Calculated properties

- Sr2FeO3 (Immm), neutral Kr interstitial, 30-atom cell, from the pure elements: PBEsol (remark: doubtful) formation energy 5.71 eV
- ReOF2, neutral O vacancy in a sheet, 32-atom cell, from the pure elements: r2SCAN (remark: doubtful) formation energy 4.08 eV
- Ba2AuIn3Al4 (No. 115), neutral In-on-Al antisite defect (site 2 of 3), relative to the pure elements, supercell of 30 atoms: r2SCAN formation energy -0.29 eV
- Ca2PtPd3Al4 (No. 115), neutral Pt-on-Pd antisite defect (5-fold site), relative to the pure elements, supercell of 30 atoms: r2SCAN formation energy -0.92 eV
- Ni3Bi2Se2 (C2/m), neutral Bi vacancy (site 1 of 2), 28-atom cell, from the pure elements: LDA (remark: doubtful: it includes the strain energy of another functional's geometry) formation energy 1.31 eV
- Sr3CaZn2 (P4/mmm), neutral Sr vacancy (14-fold site), 24-atom cell, from the pure elements: PBEsol formation energy 2.08 eV
- InAl3B2P6 (No. 156), neutral B-site vacancy (site 1 of 2), relative to the pure elements, supercell of 36 atoms: r2SCAN formation energy 1.78 eV
- Al5Ge (No. 65), neutral Al-on-Ge antisite defect, in the germanium-rich limit, using a cell of 36 atoms: r²SCAN+SOC (remark: doubtful: it includes the strain energy of another functional's geometry) formation energy -0.77 eV
- ScIn2Ga2N5 (No. 160), neutral interstitial O atom, relative to the pure elements, supercell of 30 atoms: HSE06 (remark: doubtful: it includes the strain energy of another functional's geometry) formation energy 0.34 eV
- Cu4Zn8Sn (C2/m), neutral Sn-on-Cu antisite, 26-atom cell, from the pure elements: PBEsol formation energy 1.66 eV
- LaCoSb2 (No. 129), neutral La-on-Co antisite defect, relative to the pure elements, supercell of 32 atoms: PET-OMat-S (machine-learned potential) formation energy 1.82 eV
- BeGaAlTe4 (No. 82), neutral Ga-on-Al antisite defect, relative to the pure elements, supercell of 35 atoms: HSE06 formation energy 0.35 eV
- Zn13Al2 (No. 166), neutral Zn-site vacancy (9-fold site), in the zinc-rich limit, using a cell of 30 atoms: HSE06 (remark: doubtful: it includes the strain energy of another functional's geometry) formation energy 0.39 eV
- Sc3O (No. 182), neutral interstitial N atom, in the oxygen-rich limit, using a cell of 24 atoms: mBEEF (remark: doubtful: it includes the strain energy of another functional's geometry) formation energy -3.51 eV
- ScAsS (P4/nmm), neutral S-on-As antisite, 48-atom cell, from the pure elements: AM05 (remark: doubtful: it includes the strain energy of another functional's geometry) formation energy 0.12 eV
- Sc3GeN2 (No. 194), neutral Sc-site vacancy (3-fold site), relative to the pure elements, supercell of 36 atoms: r2SCAN formation energy 3.96 eV
- La2CN3Cl (No. 65), neutral La-site vacancy (6-fold site), relative to the pure elements, supercell of 28 atoms: r²SCAN+rVV10 formation energy 7.36 eV
- Zn3GaAlN4 (No. 9), neutral N-site vacancy (site 1 of 4), relative to the pure elements, supercell of 36 atoms: r²SCAN+rVV10 formation energy 2.79 eV
- Ba3MgTaNbO9 (No. 156), neutral O-site vacancy (next to 1 Mg and 1 Ta), relative to the pure elements, supercell of 30 atoms: r2SCAN formation energy 6.82 eV
- Ca3Mg4Ge4 (No. 12), neutral Mg-site vacancy, relative to the pure elements, supercell of 33 atoms: HSE06 (remark: doubtful: it includes the strain energy of another functional's geometry) formation energy 1.24 eV
- Mg2La3In4 (No. 12), neutral Mg-on-In antisite defect (3-fold site), relative to the pure elements, supercell of 36 atoms: optPBE-vdW (remark: doubtful: it includes the strain energy of another functional's geometry) formation energy 0.90 eV
- Sc4Pd3Zn (No. 123), neutral Pd-site vacancy (next to 5 Pd, 8 Sc and 1 Zn), relative to the pure elements, supercell of 32 atoms: SG4 formation energy 2.43 eV
- Zr6PtGe2 (No. 157), neutral Pt self-interstitial, relative to the pure elements, supercell of 27 atoms: optB88-vdW (remark: doubtful: it includes the strain energy of another functional's geometry) formation energy -0.23 eV
- VZn3Ga3 (No. 166), neutral Zn-on-vanadium antisite defect, relative to the pure elements, supercell of 28 atoms: r²SCAN+SOC formation energy 2.75 eV
- MgCd2SeTe2 (No. 156), neutral Te-site vacancy (site 1 of 4), relative to the pure elements, supercell of 36 atoms: SCAN+rVV10 (remark: doubtful: it includes the strain energy of another functional's geometry) formation energy 3.38 eV
- Sc2Ir5B4 (Fmmm), neutral Ir vacancy (site 2 of 3), 33-atom cell, from the pure elements: rMS-RPBEl (remark: doubtful: it includes the strain energy of another functional's geometry) formation energy 2.76 eV
- LaScZn4 (No. 216), neutral Zn-site vacancy, relative to the pure elements, supercell of 24 atoms: PET-OMat-S (machine-learned potential) formation energy 1.22 eV
- MgZr2Sn (No. 139), neutral Mg-on-Zr antisite defect, relative to the pure elements, supercell of 36 atoms: HSE06 (remark: doubtful: it includes the strain energy of another functional's geometry) formation energy 0.55 eV
- CaCr2B6 (No. 71), neutral Cr-site vacancy, relative to the pure elements, supercell of 27 atoms: SevenNet-0 (machine-learned potential) formation energy 2.96 eV
- ordered RuGe0.125Si0.875 (No. 123), neutral Si-site vacancy (site 4 of 5), relative to the pure elements, supercell of 32 atoms: r2SCAN formation energy 1.21 eV
- Ta2NbWS8 (Pmm2), neutral W-on-Ta antisite (site 1 of 2), 24-atom cell, from the pure elements: MS-B86bl (remark: doubtful: it includes the strain energy of another functional's geometry) formation energy 0.76 eV
- AgSnF6 (P-1), neutral F vacancy (site 3 of 3), 32-atom cell, from the pure elements: PET-MAD-S 1.6 (machine-learned potential) formation energy 2.09 eV